DFT results

r²SCAN+rVV10 predicts that Cs2Y2ZrS6 (space group C2/m) has a VB1–VB2 splitting of 0.00 eV.

r²SCAN predicts that Cs3ScF6 (space group P4/mnc) has a VB1–VB2 splitting of 0.00 eV.

r²SCAN+rVV10 predicts that C28H36N2 (space group P-1) has a VB1–VB2 splitting of 0.28 eV.

r²SCAN+rVV10 gives C14H20Br2O2 (space group P21/c) a VB1–VB2 splitting of 0.00 eV.

r²SCAN predicts that monoclinic O1 S2 Y2 (space group P2₁/c, No. 14) has a VB1–VB2 splitting of 0.11 eV.

r²SCAN predicts that monoclinic Ba2 O6 Pd1 U1 (space group C2/m, No. 12) has a VB1–VB2 splitting of 0.12 eV.

r²SCAN+rVV10 gives monoclinic C₁₃H₁₄Br₂Ti (space group C2/c, No. 15) a VB1–VB2 splitting of 0.05 eV.

r²SCAN+rVV10 predicts that cubic Br6 H8 P2 Sn1 (space group Fm3̄m, No. 225) has a VB1–VB2 splitting of 0.00 eV.

r²SCAN predicts that monoclinic Na5 Nb1 P4 Sr1 (space group Cc, No. 9) has a VB1–VB2 splitting of 0.00 eV.

r²SCAN predicts that monoclinic Al2 Ga1 O12 P3 (space group C2, No. 5) has a VB1–VB2 splitting of 0.00 eV.

r²SCAN+rVV10 gives monoclinic C₆H₂₀N₂S₆ (space group P2/c, No. 13) a VB1–VB2 splitting of 0.00 eV.

r²SCAN gives RuAl3 (space group P42/mnm) a VB1–VB2 splitting of 0.00 eV.

r²SCAN gives cubic Al3 O8 Pb2 Sm1 (space group Pn3̄m, No. 224) a VB1–VB2 splitting of 0.00 eV.

r²SCAN predicts that triclinic H4 Na2 O7 Te2 (space group P1̄, No. 2) has a VB1–VB2 splitting of 0.07 eV.

r²SCAN+rVV10 predicts that orthorhombic Cd4 Po1 Se3 (space group Pmm2, No. 25) has a VB1–VB2 splitting of 0.33 eV.

r²SCAN gives trigonal In1 O4 Rb1 Si1 (space group P31c, No. 159) a VB1–VB2 splitting of 0.00 eV.

r²SCAN predicts that orthorhombic Ge1 O1 S1 Sr1 (space group Pbcm, No. 57) has a VB1–VB2 splitting of 0.00 eV.

r²SCAN+rVV10 predicts that triclinic C₁₁H₁₂N₂S (space group P1̄, No. 2) has a VB1–VB2 splitting of 0.01 eV.

r²SCAN+rVV10 gives monoclinic C₁₆H₁₄Br₂N₂O₂ (space group P2₁/c, No. 14) a VB1–VB2 splitting of 0.00 eV.

r²SCAN gives tetragonal F10 Mg3 Rb4 (space group I4/mmm, No. 139) a VB1–VB2 splitting of 0.00 eV.

r²SCAN+rVV10 predicts that triclinic C₁₈H₁₇BrOTi (space group P1̄, No. 2) has a VB1–VB2 splitting of 0.00 eV.

r²SCAN predicts that monoclinic O6 Ta1 Ti1 Y1 (space group P2₁/c, No. 14) has a VB1–VB2 splitting of 0.00 eV.

r²SCAN gives β-Si₃N₄ a VB1–VB2 splitting of 0.52 eV.

r²SCAN gives monoclinic Ho1 O4 Rb2 Tb1 (space group P2/m, No. 10) a VB1–VB2 splitting of 0.00 eV.